With DFT-PBEsol, we obtain for interstitial Ca in zinc-blende AlAs (space group F-43m) (ground-state configuration along the migration path) (remark: not checked against measurements) a relaxation volume (charge +2, Fermi level at the valence band top) of 22.1 Å³ and a relaxation volume (charge +2, Fermi level at the conduction band bottom) of 14.6 Å³.

Calculations on Mn in place of one Ti atom 4.2 Å below the TiN(100) surface with rev-vdW-DF2 (remark: this method missed its lab check on pure metals) yield a substitution energy (Mn taken from a free Mn atom, Ti returned to solid Ti) of -0.47 eV.

With r2SCAN on r2SCAN+rVV10 geometries, we obtain for an unsupported 3-cation-layer slab model of the rutile (P42/mnm) SnO2 (101) surface (without adsorbed species) (remark: not checked against measurements) a surface energy (mean of both faces) of 1.74 J/m², an energy relative to the bulk rutile (P42/mnm) phase of 981.4 meV per cation and a magnitude of the difference between its faces' vacuum levels of 0.00 eV.

With PBEsol ΔSCF on r2SCAN+rVV10 geometries, we obtain for an N atom (bonded to 2 H and C, and to Ir of the surface) of intact adsorbed tBuNH2 on uncovered (111) face of iridium (areal coverage of 0.98 per square nanometer) (remark: not checked against measurements) a core-level N 1s binding-energy shift (relative to N bonded to 2 H and C in gaseous tBuNH2, after adding the adsorbate-free surface's work function) of 0.61 eV.

Calculations on a pair made of a S atom occupying a N lattice site and a Mn atom occupying a Ga lattice site in wurtzite GaN (charge 0, spin 5/2, about Cs symmetry, nucleus: Mn with 3 N at 2.02 to 2.03 Å and 1 S at 2.33 Å, part of the defect and with the most spin) with PBEsol on HSE06 geometries (remark: transition-metal guests' couplings missed their lab check; the orbital term is left out, and may be large) yield an isotropic ⁵⁵Mn hyperfine coupling a of -42.0 MHz and an axial ⁵⁵Mn hyperfine coupling b (A∥ = a + 2b) of -2.59 MHz.

Calculations on AlHI2* → AlI2* + H* on the Al-terminated D0₂₃ ZrAl3(110) surface with rev-vdW-DF2 yield a Al-H distance in the transition state (breaking bond) of 3.15 Å, a magnitude of the transition state's imaginary frequency (rigid slab) of 294 cm-1, a net Bader charge on the adsorbate in the transition state of -1.39 e and a zero-point correction to the forward barrier of -0.06 eV.

With DFT-HSE06, we obtain for a missing oxygen atom near the interface of o-Hf0.5Zr0.5O2(100) on a-Al2O3 (2.1 Å into the orthorhombic Hf0.5Zr0.5O2 layer from interface 2, coordinated by 1 Hf plus 2 Zr) (remark: one site in one model; this method missed its lab check; includes rebonding) a vertical level above valence band of orthorhombic Hf0.5Zr0.5O2 (charge +2 to +1) of 4.88 eV, a relaxation energy after the vertical transition (charge +2 to +1) of 1.32 eV, a vertical level above valence band of orthorhombic Hf0.5Zr0.5O2 (charge +1 to +2) of 2.10 eV, a relaxation energy after the vertical transition (charge +1 to +2) of 1.47 eV and a mass-weighted displacement ΔQ between the charge states (+2/+1) of 6.1 amu^½ Å.

Calculations on near-interface N_O plus H in an a-Al2O3/a-In3GaZn2O8 stack (in the amorphous In3GaZn2O8, 2.4 Å away from interface 1) with TASK (remark: one site in one model; the glass itself may hold the carrier; the passivant doesn't stay bonded at the defect; includes a wider rearrangement of the stack; its depth differs with its charge; the same calculation in HSE06 missed its lab check) yield a transition level above valence band of amorphous In3GaZn2O8 (+6/+5) of 0.36 eV and a transition level above valence band of amorphous In3GaZn2O8 (+5/0) of 0.52 eV.